| Compound | Symmetry | Method | Shear modulus [GPa] | Young's modulus [GPa] |
|---|---|---|---|---|
| AlMn$_{2}$RbO$_{6}$ | P1 | r²SCAN+rVV10 | 39 | 101 |
| α-Ta$_{3}$Ge | - | r²SCAN | 77 | 206 |
| MnMg$_{4}$S$_{5}$ | I4/mmm | r²SCAN | 55 | 135 |
| LaOsIrB2 | C2/c | r²SCAN | 65 | 176 |